Calculated properties

- Mn2NdBaO5 (space group P4/mmm): r²SCAN+U electronic DOS at the Fermi energy 0.083 per eV per atom
- Sc2NiAl8 (space group P4/mmm): r2SCAN meta-GGA electronic DOS at the Fermi energy 0.28 per eV per atom
- ZrScF6 (space group Fm-3m): r2SCAN meta-GGA electronic DOS at the Fermi energy 0.40 per eV per atom
- TlV2Cl6 (space group C2/m): r²SCAN+U+rVV10 electronic DOS at the Fermi energy 0.37 per eV per atom
- Co2Gd3Ge4 (space group C2/m): r2SCAN meta-GGA electronic DOS at the Fermi energy 0.38 per eV per atom
- Y4GaS2 (space group Cmcm): r2SCAN meta-GGA electronic DOS at the Fermi energy 0.59 per eV per atom
- BiAu4Ba (space group F-43m): r2SCAN meta-GGA electronic DOS at the Fermi energy 0.31 per eV per atom
- Pt5Co4 (space group I4/mmm): r2SCAN meta-GGA electronic DOS at the Fermi energy 0.73 per eV per atom
- MgCuAu4 (space group C2/m): r2SCAN meta-GGA electronic DOS at the Fermi energy 0.28 per eV per atom
- PtPdHf (space group I4mm): r2SCAN meta-GGA electronic DOS at the Fermi energy 0.53 per eV per atom
- AuAg2Mn (space group Pmm2): r2SCAN meta-GGA electronic DOS at the Fermi energy 0.34 per eV per atom
- La8Ir3Au3N (space group R-3m): r2SCAN meta-GGA electronic DOS at the Fermi energy 0.53 per eV per atom
- Pd3La3Ge (space group Imm2): r2SCAN meta-GGA electronic DOS at the Fermi energy 0.53 per eV per atom
- ScZnIn2 (space group Cmcm): r2SCAN meta-GGA electronic DOS at the Fermi energy 0.31 per eV per atom
- Co4HfB (space group P6/mmm): r2SCAN meta-GGA electronic DOS at the Fermi energy 0.96 per eV per atom
- Pd4AuAl (space group Cmmm): r2SCAN meta-GGA electronic DOS at the Fermi energy 0.35 per eV per atom